| Formula | Case | Method | Remark | Metastable E(3−/4−) - E$_{VBM}$ [eV] | Metastable E$_{CBM}$ - E(3−/4−) [eV] |
|---|---|---|---|---|---|
| monoclinic hafnium oxide | Mg–Sr complex (Mg$_{Hf}$–Sr$_{Hf}$) | HSE06 | Mg_Hf–Sr_Hf(-4) may not be converged | 2.29 | 3.40 |